HSE06 on r2SCAN geometries run on InGaZnO4 with an amorphous structure, Zn atom (bonded to 4 O; 3.48 Å from the defect) at interstitial H (charge -1; as H on metal; nearest metals Ga at 1.8 Å, In at 2.0 Å, Ga at 2.9 Å, In at 2.9 Å and In at 3.0 Å) (remark: such values missed their lab check; a learned potential made the glass; usually not the lowest form at this charge) finished: QCC C_Q for Zn-67 = -26.6 MHz